Simulation summary

When Se-substituted SnO2 (P42/mnm, O-site dopant fraction x = 3.12%, N_Se = 1.7×10²¹ cm⁻³) (neutral dopant array, unrelaxed cell (undoped r2SCAN lattice), site symmetry m, SOC off) is calculated with TASK on r2SCAN geometries (remark: not checked against measurements; another form is close in energy, and other methods may prefer it), the v_doped/v_undoped (conduction band velocity, supercell folding corrected, at the filling level for one electron per dopant) is 0.97, the spectral weight of the unfolded conduction band at the level corresponding to one electron per dopant is 93 %, the Se character of the conduction band at the Fermi level corresponding to one electron per dopant is 2.6 % and the fraction of the conduction band on the replaced host atom prior to doping, at the filling level for one electron per dopant is 1.5 %. When CdTe:Al (F-43m, N_Al = 4.5×10²⁰ cm⁻³, 3.12% of Cd sites) (ordered doping with neutral centers, lattice parameters constrained to undoped r2SCAN+rVV10 values, excluding spin-orbit coupling) is calculated with HSE06 on r2SCAN geometries (remark: not checked against measurements), the band velocity renormalization v/v_undoped at the Fermi surface (corrected for Brillouin-zone folding) is 0.98, the spectral weight retained by the unfolded band at EF is 92 %, the Al band character at EF is 4.6 % and the fraction of the band on the replaced host atom prior to doping, at the Fermi surface is 1.4 %.